DFT results

At the HSE06 level, the (010) PdK2S8O26 surface in P-1 (outermost layer O, subsurface O and O, from the bulk band edges) shows a CBM depth below vacuum of 5.1 eV.
According to r2SCAN+rVV10 with HSE06 band edges, a missing magnesium atom in InMgCuTe3 in Cm (growth conditions most conducive to defect formation) (remark: further charges may be stable) has a formation energy for EF in the middle of the band gap of 0.59 eV.
According to r2SCAN+rVV10, a randomly mixed alloy of CdSn0.35Si0.65As2 in I-42d has a heat of mixing of 9.5 meV atom⁻¹, an Ω (regular solution model) of 0.167 eV per shared site, a D_calc of 5.32 g cm⁻³ and a relative volume of mixing ΔV_mix/V_Vegard of 0.0 %.
According to HSE06, nitrogen on the sulfur site in RbBS3 in P21/c (4e Wyckoff site, (x, y, z) = (0.06, 0.7, 0.87)) has a (+1/0) level relative to the valence band maximum of 0.72 eV, a (+1/0) level's depth below the conduction band minimum of 2.75 eV, a (0/-1) level relative to the valence band maximum of 1.35 eV and a (0/-1) level's depth below the conduction band minimum of 2.12 eV.
According to r2SCAN, a neutral missing vanadium atom in brannerite-type copper(II) metavanadate in C2/m (vanadium chemical potential at its upper limit) has an energy of formation of 11.5 eV.
At the r2SCAN level, the (010) AlGaFe surface in Pmmm (outermost layer a half layer of Ga, subsurface FeAl) shows a γ_surf of 1.5 J/m2.
According to r2SCAN with HSE06 band edges, a copper-on-indium antisite in CuAu-type copper indium disulfide (remark: further charges may be stable) has an unpaired electron count at charge 0 of 2 and an unpaired electron count at charge -1 of 1.
At the r2SCAN+rVV10 with HSE06 band edges level, carbon on the phosphorus site in ordered CdSnAs0.5P1.5 in C2 (Wyckoff position 2b at (0, 0.75, 0.5), most favourable chemical potential limit for the defect) shows a ΔEf(q = 0) with the Fermi energy at the VBM of 3.11 eV and a ΔEf(q = -1) with the Fermi energy at the VBM of 3.13 eV.
At the r2SCAN with HSE06 band edges level, a nitrogen-on-gallium antisite in GaSr3N3 in P63/m shows a (+2/0) level relative to the valence band maximum of 1.22 eV and a (+2/0) level's depth below the conduction band minimum of 0.21 eV.
At the r2SCAN with HSE06 band edges level, dysprosium on the silver site in AgSnO5P in C2/c (at the chemical potentials of the host's decomposition phases) (remark: further charges may be stable) shows a formation energy for EF in the middle of the band gap of 2.46 eV.
According to r2SCAN with HSE06 band edges, a nitrogen-on-cadmium antisite in wurtzite-derived cadmium germanium nitride (at the chemical potentials of the host's decomposition phases) has a ΔEf(q = +3) with the Fermi energy at the VBM of 2.66 eV, a ΔEf(q = 0) with the Fermi energy at the VBM of 5.26 eV, a ΔEf(q = -1) with the Fermi energy at the VBM of 7.54 eV and a ΔEf(q = -2) with the Fermi energy at the VBM of 10.26 eV.
At the r2SCAN on a learned potential's paths level, O migration by the vacancy mechanism in Ba8ZrTi7O24 in I4mm (charge: -2, path: the easiest that leads in all three directions) shows a migration barrier Em for 3D percolation of 0.80 eV.
According to r2SCAN+rVV10, the (121) surface plane of SnPO3F (stannous monofluorophosphate) in P21/c (outermost layer 2 O, subsurface O) has a γ_surf of 0.5 J/m2.
At the r2SCAN+rVV10 with HSE06 band edges level, an oxygen self-interstitial in SbPO4 (antimony orthophosphate) in P21/m shows a (+2/0) level relative to the valence band maximum of 0.69 eV, a (+2/0) level's depth below the conduction band minimum of 4.77 eV, a (0/-1) level relative to the valence band maximum of 2.35 eV and a (0/-1) level's depth below the conduction band minimum of 3.11 eV.
According to r2SCAN, the (011) NiZn2O4 surface in Imma (outermost layer Ni, subsurface Zn and, on the other side, outermost layer Zn, subsurface 3 O) has an average surface formation energy of 1.77 J/m2 and a mean direction-averaged surface stress (tensile positive) of -1.6 N/m.
According to HSE06, Si on P's site in pyrite-type PtP2 in Pa-3 has a (0/-1) level relative to the valence band maximum of 0.00 eV and a (0/-1) level's depth below the conduction band minimum of 1.68 eV.
According to r2SCAN, the (010) tungsten aluminium boride MAB phase surface (outermost layer Al, subsurface W) has a γ_surf of 2.1 J/m2.
At the r2SCAN+rVV10 level, 2H-vanadium(IV) sulfide in P63/mmc shows a mean atomic volume of 18 Å³/atom.
At the r2SCAN level, the (001) In2AuZr3 surface in P4/mmm (outermost layer In, subsurface Zr and Au) shows an electron work function of 3.8 eV.
At the HSE06 level, the complex formed by aluminum on the gallium site and carbon on the oxygen site in beta-gallium sesquioxide (remark: Al_Ga–C_O(+2) has rearranged away from the named sites; the host may rearrange around Al_Ga–C_O(+2)) shows a μ_spin(q = +2) of 0 Bohr magnetons.
At the PBE0 level, the complex formed by magnesium on the aluminum site and a missing aluminum atom in theta-aluminum(III) oxide in C2/m (remark: the host may rearrange around Mg_Al–v_Al(+1); Mg_Al–v_Al can rearrange into a lower defect; the host may rearrange around v_Al(+1)) shows an E_bind (positive if bound) for (Mg_Al–V_Al)[+1] formed from Mg_Al[0] + V_Al[+1] of 0.61 eV.
At the r2SCAN with HSE06 band edges level, a missing oxygen atom in HgNa2O2 in I4/mmm (remark: further charges may be stable) shows a zero-phonon transition energy for electron capture by the q = +1 defect of 1.83 eV, a dFC (electron capture, initial charge state +1) of 0.52 eV, an average vibrational quantum for electron capture by a centre of charge +1 of 39 meV, a lower-bound estimate of the Huang–Rhys parameter S for electron trapping in charge state +1 of 13.3, a classical barrier for nonradiative electron capture in the +1 charge state of 0.83 eV and an emission peak energy for radiative electron capture in charge state +1 of 1.31 eV.
According to r2SCAN, the (01-12) surface of Ba3W2O9 in R-3c (ending in O over BaO) has an azimuthally averaged tensile surface stress of 1.3 N/m.
At the r2SCAN+U level, Sr2FePtO6 in P21/c shows a formation enthalpy of -2.0 eV atom⁻¹.
At the r2SCAN level, the (001) Ti11Se4 surface in C2/m (outermost layer Se, subsurface Ti) shows an electron work function of 4.2 eV.
According to r2SCAN, the (10-10) PdCrP surface in P-62m (outermost layer Cr, subsurface P) has a surface relaxation Δz of the outer Cr atoms (relative to the slab center, outward positive) of -0.15 angstrom.
According to r2SCAN with HSE06 band edges, a mercury self-interstitial in BeHgSe2 in Pna21 (growth conditions most conducive to defect formation) has a ΔEf(q = +2) with the Fermi energy at the VBM of 0.20 eV, a ΔEf(q = 0) with the Fermi energy at the VBM of 3.16 eV, a ΔEf(q = -1) with the Fermi energy at the VBM of 5.00 eV and a ΔEf(q = -2) with the Fermi energy at the VBM of 6.98 eV.
According to r2SCAN with HSE06 band edges, ytterbium on the calcium site in Ca2Sn (dicalcium stannide) in Pnma (4c position, (x, y, z) = (0.16, 0.25, 0.57), growth chemical potentials minimizing the defect's E_form) has a formation energy for EF in the middle of the band gap of -0.13 eV.
According to r2SCAN with HSE06 band edges, a missing yttrium atom in CuYSe2 in C2/m (growth conditions most conducive to defect formation) has a formation energy for EF in the middle of the band gap of 0.98 eV.
At the r2SCAN with HSE06 band edges level, a missing magnesium atom in dolomite calcium magnesium dicarbonate in R-3 (remark: further charges may be stable) shows a zero-phonon transition energy for electron capture by the q = -1 defect of 4.58 eV, a dFC (electron capture, initial charge state -1) of 1.38 eV, an average vibrational quantum for electron capture by a centre of charge -1 of 101 meV, a classical barrier for nonradiative electron capture in the -1 charge state of 1.85 eV, an emission peak energy for radiative electron capture in charge state -1 of 3.20 eV and a full width at half maximum of the emission band at 300 K for electron capture at charge -1 of 0.90 eV.
At the HSE06 level, AuAsSe in P21/c shows a calculated band gap of the monolayer of 1.82 eV.
According to HSE06, Al on Mg's site in MgGa2GeN4 in I-42m has a (+1/0) level relative to the valence band maximum of 3.39 eV and a (+1/0) level's depth below the conduction band minimum of 0.03 eV.